Crystal, Symmetry, Functional, Remark, Heat of formation [eV per atom]
InScS₂, No. 194, HSE06 hybrid DFT, -, -1.47
AlAgMg₄, No. 97, HSE06 hybrid DFT, -, -0.07
ScBiO₃, No. 161, MS1, -, -2.43
InCa₃O, No. 221, HSE06 hybrid DFT, doubtful: it includes the strain energy of another functional's geometry, -1.44
TiPdAl, P-62m, r2SCAN meta-GGA, -, -0.67
InBrI2, P-1, r2SCAN+D3(BJ), -, -0.97
Ca₂SrS₃, No. 164, GGA-PBEsol, -, -2.19
AlRh₂Mo, No. 139, GGA-PBEsol, -, -0.43
Lu₂AsO₂, No. 139, HSE06 hybrid DFT, doubtful: it includes the strain energy of another functional's geometry, -2.75
TiHf₂Se₄S₂, No. 12, rev-vdW-DF2, doubtful: it includes the strain energy of another functional's geometry, -1.45
Zr2FeZn, P4/mmm, PET-OMat-S (machine-learned potential), -, -0.23
Ti₃S₂Se₄, No. 156, optB88-vdW, doubtful: it includes the strain energy of another functional's geometry, -1.29
Sr2HgO3, R-3m, WC, -, -2.17
MoHfSi, No. 69, PET-OMAD-S (machine-learned potential), -, -0.56
HfZr3C4, Pm-3m, PET-OMat-S (machine-learned potential), -, -0.94
IrCoNbSi₂, No. 119, HSE06 hybrid DFT, "doubtful: the cells may be in different spin or electronic states, so their differences needn't come from the stated change", -0.56
Ag₂Hf, No. 191, GGA-PBEsol, -, -0.06
In₆GaP₂As₅, No. 160, GGA-PBEsol, -, -0.21
Cu₃Sc₄, No. 166, r2SCAN+SOC, -, -0.16
Cu₂Ag₂TiZr₃, No. 107, GGA-PBEsol, -, -0.10
NaHHfF₆, No. 1, r2SCAN meta-GGA, doubtful: it includes the strain energy of another functional's geometry, -3.26
ZrHfBa₂Si₂O₁₀, No. 2, r2SCAN meta-GGA, -, -3.41
Mg₄Sb₂O, No. 139, DFT-LDA, -, -1.10
PbS₂, No. 140, DFT-LDA, -, -0.45